First-principles data

HSE06 predicts that W on Ga's site with added F near the interface of amorphous Al2O3 on amorphous InGaZnO4 (6.7 Å into the amorphous InGaZnO4 from interface 1) (remark: one site in one model; includes a wider rearrangement of the stack; not checked against measurements) has a F binding energy relative to interstitial F 6.3 Å into a-InGaZnO₄, positive if bound, EF at the VBM of a-InGaZnO₄ of -2.33 eV, a fluorine binding energy with respect to interstitial F 6.3 Å into amorphous InGaZnO₄ (positive = bound), Fermi level in the middle of the amorphous InGaZnO₄ band gap of 0.29 eV and a binding energy relative to interstitial F 6.3 Å into amorphous InGaZnO₄, bound positive, Fermi level at the amorphous InGaZnO₄ conduction band edge of 0.42 eV.